DFT results

Compound; Symmetry; System; Theory; net spin moment [μ_B/atom]
NiCO5; P1; spins up-up-down-down; LDA+U; 0.0
Al3CoCu3; #160; -; r2SCAN+rVV10; 0.2
CoIn2O6Ti; #146; +2.25% biaxial strain in the (0001) plane, other dimensions held; DFT-PBEsol; 0.3
CoN2O8Sr2; #12; -; DFT-r2SCAN; 0.2